{"formula": "NaLiSiH₆ (1 1 0) surface", "sg": "F4̄3m", "case": "t_film = 7.5 Å", "xc": "r2SCAN", "valence band maximum below the vacuum level [eV]": 4.82}